Calculated properties

Crystal & System & Functional & Spin population on W \\
\hline
neutral complex [WO(C2H4NO2)(OH)2(H2O)] in water & distorted octahedral, doublet, ligand bound by 1 amine N and 1 carboxyl O; ligand, in any protonation state: glycinate & ωB97M-V/SMD//B3LYP-D4 with no outer waters & 0.95 \\